When the hcp Ru symmetric tilt grain boundary with boundary plane (30$\bar{3}$1) and tilt axis [1$\bar{2}$10] (normal tensile loading at 0 K, zero lateral strain, bicrystal of 60 sites, 2.7 Å minimum width, 12 Å GB spacing, cutoff 450 eV) is calculated with RPBE (remark: not checked against measurements; a lower structure of the boundary may exist; the cell's two boundaries interact; usually a few % past an instability), the ideal tensile strength (the highest normal stress) is 26.6 GPa. When barium zirconium oxide (BaZrO$_{3}$) in Pm$\bar{3}$m, #221 (cubic perovskite, uniaxial tensile stress along [100], all other stress components zero) is calculated with DFT (r2SCAN) (remark: this method missed its lab check; in r2SCAN an instability sets in before the peak), the ideal tensile strength (first peak of the true stress) is 21.9 GPa and the ratio of the ideal strength to the Young's modulus is 0.077. We ran rev-vdW-DF2 on diantimony tritelluride (Sb$_{2}$Te$_{3}$) in R$\bar{3}$m, #166 (tetradymite structure, stretched along [0001] under uniaxial stress) (remark: the same calculation in r2SCAN+rVV10 missed its lab check) and found that its ideal tensile strength (first peak of the true stress) is 1.26 GPa. We ran DFT (r2SCAN) on ordered Ti-for-Mo substitution (1 per 16 Mo sites) in molybdenum (Mo) in Im$\bar{3}$m, #229 (neutral Mo$_{15}$Ti supercell, space group Pm-3m, uniaxial tension along [100], transverse stresses relaxed) (remark: not checked against measurements; earlier instabilities weren't tested) and found that its ideal tensile strength (first peak of the true stress) is 31.4 GPa and its engineering tensile strain at the peak stress is 15 %. We ran DFT (PBEsol) on a perfect crystal of CsCl-type RhAl (pulled normal to (111) at 0 K with the lateral lattice held and no shear, in its smallest cell, which allows no slip) (remark: not checked against measurements) and found that its ideal tensile strength (the highest normal stress) is 30.3 GPa. We ran HSE06 on r2SCAN geometries on gallium sesquioxide (Ga$_{2}$O$_{3}$) in R$\bar{3}$c, #167 (corundum structure, uniaxial tension along [2$\bar{1}$$\bar{1}$0], all other stress components relaxed) (remark: the same calculation in r2SCAN missed its lab check; in r2SCAN an instability sets in before the peak) and found that its ideal tensile strength (estimated at r2SCAN's peak strain) is 24.7 GPa. When osmium (Os) in P6$_{3}$/mmc, #194 ([2$\bar{1}$$\bar{1}$0] tensile deformation with full transverse and shear relaxation) is calculated with DFT (PBEsol) (remark: the same calculation in r2SCAN missed its lab check), the ideal tensile strength (first peak of the true stress) is 40.7 GPa. When tantalum(III) nitride (TaN) in P$\bar{6}$m2, #187 (WC structure, under uniaxial tensile stress along [2$\bar{1}$$\bar{1}$3]) is calculated with RPBE (remark: the same calculation in r2SCAN missed its lab check; in r2SCAN an instability sets in before the peak), the ideal tensile strength (first peak of the true stress) is 42.2 GPa. When ordered Be-for-W substitution (1 per 16 W sites) in wolfram (W) in Im$\bar{3}$m, #229 (neutral W$_{15}$Be supercell, space group Pm-3m, uniaxial tension along [100], transverse stresses relaxed) is calculated with RPBE (remark: not checked against measurements; earlier instabilities weren't tested), the ideal tensile strength (first peak of the true stress) is 22.9 GPa, the engineering tensile strain at the peak stress is 12.5 % and the change in the ideal tensile strength from the pure host's is -16.3 %. When platinum monosilicide (PtSi) in Pnma, #62 (isostructural with MnP, axes chosen so that b < a < c, pulled parallel to [010], only the axial stress nonzero) is calculated with RPBE (remark: the same calculation in r2SCAN missed its lab check; in r2SCAN the structure is unstable, or nearly so, even before it's strained; earlier instabilities weren't tested), the ideal tensile strength (first peak of the true stress) is 16.1 GPa. We ran DFT (PBEsol) on a substitutional scandium impurity at the Σ5 (310)[001] symmetric tilt grain boundary in face-centered cubic copper (coverage of 1 Sc per 0.20 nm² of grain boundary, strained in tension perpendicular to the boundary at 0 K without Poisson contraction, 40-site bicrystal supercell with a smallest lateral dimension of 3.6 Å and boundaries separated by 12 Å) (remark: not checked against measurements; usually a few % past an instability) and found that its ideal tensile strength (the highest normal stress) is 19.4 GPa. We ran RPBE on Ga substituting for Ag at the Σ9 (221)[1$\bar{1}$0] symmetric tilt grain boundary in fcc Ag (coverage of 1 Ga per 0.51 nm² of grain boundary, strained in tension perpendicular to the boundary at 0 K without Poisson contraction, 80-site bicrystal supercell with a smallest lateral dimension of 5.8 Å and boundaries separated by 14 Å) (remark: not checked against measurements; usually a few % past an instability) and found that its ideal tensile strength (the highest normal stress) is 5.3 GPa. We ran DFT (r2SCAN) on indium mononitride (InN) in P6$_{3}$mc, #186 (wurtzite, uniaxial tension along [2$\bar{1}$$\bar{1}$0], all other stress components relaxed) (remark: this method missed its lab check) and found that its ideal tensile strength (first peak of the true stress) is 19.7 GPa and its ratio of the ideal strength to the Young's modulus is 0.125. We ran DFT (PBEsol) on an ordered alloy with Se on 1 of 8 As sites in GaAs in F-43m (neutral Ga8As7Se cell of symmetry F-43m, in tension along [111], other stresses relaxed) (remark: not checked against measurements; earlier instabilities weren't tested) and found that its ideal tensile strength (first peak of the true stress) is 10.0 GPa, its engineering tensile strain at the peak stress is 13.8 % and its change in the ideal tensile strength from the pure host's is -21.8 %. When CoAl in Pm-3m (in tension along [221], other stresses relaxed) is calculated with DFT (r2SCAN) (remark: this method missed its lab check; run without spin, though a magnetic state lies lower at the highest stress; in r2SCAN an instability sets in before the peak), the ideal tensile strength (first peak of the true stress) is 34.5 GPa and the ratio of the ideal strength to the Young's modulus is 0.093.